Simulation summary

We ran r2SCAN on Ba2 O2 Se2 Sn1 (I4/mmm, no. 139) and found that its strongest infrared line is 192 cm-1, its strongest infrared line's intensity is 1517 km/mol, its total infrared intensity is 4172 km/mol and its highest polar longitudinal frequency is 402 cm-1.